## HfSnS<sub>2</sub>Se<sub>2</sub> (P2/m), biaxially strained by +3% in the (100) plane
PET-OMat-S+D3(BJ) (machine-learned potential) results
strain energy: 15.77 meV per atom
direction-averaged in-plane stress σ<sub>ip</sub> (positive for tension): 3.329 GPa

## Ga<sub>3</sub>AlSb<sub>4</sub> (Amm2), under uniaxial strain of +1% in the [010] direction
PET-MAD-S 1.6 (machine-learned potential) results
strain energy: 0.705 meV per atom
uniaxial stress (+ tensile, − compressive): 0.754 GPa

## HfSSe (Pm), biaxially strained by -1% in the (001) plane
PBE+D3(BJ) results
strain energy: 2.371 meV per atom
direction-averaged in-plane stress σ<sub>ip</sub> (positive for tension): -1.604 GPa

## alpha-lithium aluminum oxide, under uniaxial strain of +0.5% in the [0001] direction
PET-OMat-S (machine-learned potential) results
strain energy: 0.150 meV per atom
uniaxial stress (+ tensile, − compressive): 1.184 GPa